Computed values

Compound; Symmetry; Method; Result
Fe2Ni5Pt2; C2/m, #12; r2SCAN meta-GGA; "magnitude of the Fe spin magnetic moment with spin-orbit coupling 3.12 μB; magnitude of the Ni spin magnetic moment with spin-orbit coupling 0.82 μB; magnitude of the Pt spin magnetic moment with spin-orbit coupling 0.30 μB; net spin magnetic moment including spin–orbit interaction 10.35 μB per formula unit"
NaCaPuCl6; P-31c, #163; r2SCAN+U; "magnitude of the Pu spin magnetic moment with spin-orbit coupling 4.56 μB; net spin magnetic moment including spin–orbit interaction 4.86 μB per formula unit"
Tl3UGe2Te6; C2/m; r2SCAN+rVV10; magnitude of the U spin magnetic moment with spin-orbit coupling 1.59 μB
PbAcPuO6; P-31c, #163; r2SCAN+U; magnitude of the Pu spin magnetic moment with spin-orbit coupling 1.14 μB
TlCoRhSe3; P21/m; r2SCAN meta-GGA; magnitude of the Co spin magnetic moment with spin-orbit coupling 2.12 μB
In6PuO12; R-3, #148; r2SCAN+U; "magnitude of the Pu spin magnetic moment with spin-orbit coupling 1.96 μB; net spin magnetic moment including spin–orbit interaction 1.89 μB per formula unit"
Mn2Co2IrPtAl2; P-4m2, #115; r2SCAN meta-GGA; "magnitude of the Mn spin magnetic moment with spin-orbit coupling 3.41 μB; magnitude of the Co spin magnetic moment with spin-orbit coupling 1.35 μB; magnitude of the Pt spin magnetic moment with spin-orbit coupling 0.21 μB; net spin magnetic moment including spin–orbit interaction 9.22 μB per formula unit"
RbUI2Br8; P-1, #2; r2SCAN+rVV10; magnitude of the U spin magnetic moment with spin-orbit coupling 1.09 μB
KCuPaS3; Cmcm, #63; r2SCAN meta-GGA; magnitude of the Pa spin magnetic moment with spin-orbit coupling 0.84 μB
Li2YPuTe4; P2/m, #10; r2SCAN+rVV10; magnitude of the Pu spin magnetic moment with spin-orbit coupling 4.76 μB
U4FeGa12; Im-3m; r2SCAN meta-GGA; "magnitude of the U spin magnetic moment with spin-orbit coupling 2.12 μB; magnitude of the Fe spin magnetic moment with spin-orbit coupling 2.37 μB"
SrCoIrO6; P312, #149; r2SCAN+U; magnitude of the Ir spin magnetic moment with spin-orbit coupling 0.60 μB
Na3YbCl6; R3, #146; r2SCAN+rVV10; magnitude of the Yb spin magnetic moment with spin-orbit coupling 0.81 μB
IrBr3Cl; Cc, #9; r2SCAN+rVV10; magnitude of the Ir spin magnetic moment with spin-orbit coupling 0.26 μB
Y6CoIr; Pmc2_1, #26; r2SCAN meta-GGA; magnitude of the Co spin magnetic moment with spin-orbit coupling 1.04 μB
Pu7GeCl12; R-3, #148; r2SCAN+U; "magnitude of the Ge spin magnetic moment with spin-orbit coupling 0.17 μB; net spin magnetic moment including spin–orbit interaction 39.02 μB per formula unit"
CsMnICl6; C2; r2SCAN+U+rVV10; "magnitude of the Mn spin magnetic moment with spin-orbit coupling 3.72 μB; magnitude of the I spin magnetic moment with spin-orbit coupling 0.28 μB; net spin magnetic moment including spin–orbit interaction 3.05 μB per formula unit"
CdCrSnS4; Imma; r2SCAN meta-GGA; "magnitude of the Cr spin magnetic moment with spin-orbit coupling 2.60 μB; net spin magnetic moment including spin–orbit interaction 2.32 μB per formula unit"
CsAuNpTe3; Cmcm, #63; r2SCAN+rVV10; magnitude of the Np spin magnetic moment with spin-orbit coupling 3.18 μB
MnCu3Au2; Fddd, #70; r2SCAN meta-GGA; magnitude of the Mn spin magnetic moment with spin-orbit coupling 4.08 μB
BaSr2Np3N8; R3m, #160; r2SCAN meta-GGA; "magnitude of the Np spin magnetic moment with spin-orbit coupling 1.00 μB; net spin magnetic moment including spin–orbit interaction 0.92 μB per formula unit"
MnTi3Te6; R-3; r2SCAN meta-GGA; "magnitude of the Mn spin magnetic moment with spin-orbit coupling 4.25 μB; magnitude of the Ti spin magnetic moment with spin-orbit coupling 0.54 μB; net spin magnetic moment including spin–orbit interaction 2.86 μB per formula unit"
RbCu2OsCl8; P-1, #2; r2SCAN+U+rVV10; "magnitude of the Cu spin magnetic moment with spin-orbit coupling 0.25 μB; magnitude of the Os spin magnetic moment with spin-orbit coupling 1.19 μB; net spin magnetic moment including spin–orbit interaction 2.89 μB per formula unit"
Cs3Sr2USe6; C2/m, #12; r2SCAN+rVV10; magnitude of the U spin magnetic moment with spin-orbit coupling 1.22 μB